DFT results

At the PBEsol level, substitutional vanadium on the Ta site in TiTaSn₄ [I4/mcm] (1 out of 4) shows a density of states within about 0.4 eV of the Fermi level of 0.696 states/eV per atom.

At the r2SCAN level, PtAu₂Zn [P4mm] shows a density of states within about 0.4 eV of the Fermi level of 0.291 states/eV per atom.

According to r2SCAN+SOC, Zr2V3Ir [P63/mmc] has a density of states within about 0.4 eV of the Fermi level of 0.940 states/eV per atom.

According to r2SCAN+SOC, substitutional Hf on the Ti site (Hf_Ti) in TiNb₂ [I4/mmm] (1 out of 9) has a density of states within about 0.4 eV of the Fermi level of 1.499 states/eV per atom.

At the r2SCAN+SOC level, substitutional Pb on the Ga site (Pb_Ga) in CaZn₃Ga [I4mm] (1 out of 5) shows a density of states within about 0.4 eV of the Fermi level of 0.369 states/eV per atom.

At the rVV10 level, VSn₃S₆Se₂ [P2/m] shows a density of states within about 0.4 eV of the Fermi level of 0.389 states/eV per atom, a spin polarisation near the Fermi level of 46.21 % and a largest spin moment on one atom of 0.848 μB.

According to LDA, V₆Mo [P-1] has a density of states within about 0.4 eV of the Fermi level of 1.415 states/eV per atom.

According to r2SCAN, substitutional Au on the Ag site (Au_Ag) in AgCu₂ [Fd-3m] (1 out of 8) has a density of states within about 0.4 eV of the Fermi level of 0.297 states/eV per atom.

According to OFR2, Ag₇Al [P4/mmm] (remark: doubtful) has a density of states within about 0.4 eV of the Fermi level of 0.301 states/eV per atom.

According to OFR2, a neutral Au self-interstitial (Auᵢ) in Au₃In [Pm-3m] (32-atom supercell) has a density of states within about 0.4 eV of the Fermi level of 0.301 states/eV per atom.

At the SG4 level, RuRh₂CoAl₄ [C2/m] shows a density of states within about 0.4 eV of the Fermi level of 0.221 states/eV per atom.

At the r2SCAN level, neutral Ga on the Rh site (Ga_Rh) (site 1 of 2) in MnRh₂Ga₄ [P4/mmm] (28-atom supercell) shows a density of states within about 0.4 eV of the Fermi level of 0.370 states/eV per atom, a net spin moment of the cell of 0.004 μB and a largest spin moment on one atom of 3.631 μB.